Q: What does HSE06+BSE give for Na₄Cl₃Br (Pm-3m)?
A: The Eb (lowest direct exciton) is 0.800 eV, the energy of the first bright exciton is 5.407 eV and the n at 589 nm including e–h interaction is 1.780.

Task: estimate the hybrid DFT (HSE06) result for ZrSn3S6Se2 (R-3m).
Answer: calculated band-gap energy 1.27 eV